According to HISS, the (11-20) surface of Ru4RhNi (P3m1) (6.7 Å thick layer) (remark: doubtful: it includes the strain energy of another functional's geometry) has a surface energy of 3.31 J/m2.